DFT results

## Co3Cu2Al8 (Cmmm)
DFT-LDA results
remark: doubtful: it includes the strain energy of another functional's geometry
formation energy: -0.38 eV per atom

## SnCa₃ (P6₃/mmc, #194), (0001)-oriented surface, 11.1-Å-thick slab
SevenNet-l3i5 (machine-learned potential) results
surface energy: 0.46 J/m²

## Ir₂Ca₃B (C2/c, #15), (100)-oriented surface, 9.0-Å-thick slab
MVS results
density of states within about 0.2 eV of the Fermi level: 0.523 states/eV per atom

## ScPd14Ag (P4/mmm)
optB88-vdW results
density of states within about 0.4 eV of the Fermi level: 1.224 states/eV per atom

## BiSbSeTe₂ (R-3m, #166), 2D sheet, 1 layer thick
r²SCAN+D4 results
remark: doubtful
ionization energy: 5.30 eV

## palmierite-type barium orthovanadate, Zr substituting for Ba (Zr_{Ba}) (6-fold site), doped with 8.33% zirconium
DFT (PBEsol) results
remark: doubtful: the cell's symmetry or starting geometry may have kept it from a lower structure
largest spin moment on one atom: 0.222 μB

## TaNO (I4₁md, #109), neutral Ta monovacancy (VTa), 30-atom supercell
AM05 results
net spin moment of the cell: 3 μB
largest spin moment on one atom: 1.439 μB

## Pt₃V₂ (I4/mmm, #139)
DFT (r2SCAN) results
density of states within about 0.4 eV of the Fermi level: 0.755 states/eV per atom

## RhGeO4 (Cmmm), (010) surface, 12.6 Å film
SevenNet-l3i5 (machine-learned potential) results
surface energy: 1.12 J/m²

## Th₂N₂Se (P-3m1, #164), (11-20)-oriented surface, 8.0-Å-thick slab
DFT (PBEsol) results
electron affinity: 2.42 eV

## ordered Ga₀.₇₅Al₀.₂₅As₀.₅Sb₀.₅ (Cm, #8), (010)-oriented surface, 10.5-Å-thick slab
DFT-LDA results
electron affinity: 4.38 eV

## Al₁₂W₂NbTi (Pmmm, #47), neutral W on the Al site (WAl) (site 1 of 6), 32-atom supercell
DFT (r2SCAN) results
density of states within about 0.4 eV of the Fermi level: 0.316 states/eV per atom

## Pt₅Zn₃V (Imm2, #44)
HISS results
remark: doubtful: it relaxed to a cell whose proportions differ from the given one's by over 8%
density of states within about 0.4 eV of the Fermi level: 0.382 states/eV per atom
energy of mixing from VZn8 and VPt8 in the I4/mmm structure: -326.3 meV/atom

## CoMgK₂H₆ (P-3, #147), neutral H interstitial (Hᵢ), 30-atom supercell
hybrid DFT (HSE06) results
density of states within about 0.4 eV of the Fermi level: 0.160 states/eV per atom

## Ti4Ge2AlPb (P2/m)
DFT (r2SCAN) results
density of states within about 0.4 eV of the Fermi level: 0.537 states/eV per atom

## PdPtTi₂ (Cmmm, #65)
DFT (r2SCAN) results
density of states within about 0.4 eV of the Fermi level: 1.054 states/eV per atom

## nickel carbide (P6₃22, #182)
DFT (r2SCAN) results
density of states within about 0.4 eV of the Fermi level: 0.644 states/eV per atom

## LaIBr (P21/m)
r²SCAN+D3(BJ) results
density of states within about 0.4 eV of the Fermi level: 0.652 states/eV per atom
shear modulus (Hill average): 7.84 GPa
Young's modulus (Hill average): 20.32 GPa
Poisson's ratio (Hill average): 0.296

## D019 Ti3Sn (P63/mmc), Au substituting for Sn, 1 in 6
hybrid DFT (HSE06) results
substitution energy: 0.47 eV

## Sr2Pd4P3Sb (P-4m2), Pb substituting for Sb, 1 in 4
WC results
remark: doubtful: it includes the strain energy of another functional's geometry
substitution energy: 0.69 eV

## PtCaBa (P4/nmm, #129), (100)-oriented surface, 11.8-Å-thick slab
r²SCAN+rVV10 results
surface energy: 0.56 J/m²

## YCuF6 (R-3), neutral Y-on-Cu antisite, 32-atom cell
DFT (PBEsol) results
net spin moment of the cell: 6 μB
largest spin moment on one atom: 1.156 μB

## Al₂HgTe₂Se₂ (P1, #1)
PET-OMAD-S (machine-learned potential) results
shear modulus (Hill average): 17.84 GPa
Young's modulus (Hill average): 45.01 GPa
highest zone-centre vibration of the computed cell: 356.2 cm⁻¹
Poisson's ratio (Hill average): 0.261
longitudinal speed of sound in a polycrystal: 3.155 km/s
transverse speed of sound in a polycrystal: 1.793 km/s

## Nb2Pt, (101) film, about 12 Å thick, with Ta for the outermost Nb
DFT (r2SCAN) results
work function: 4.52 eV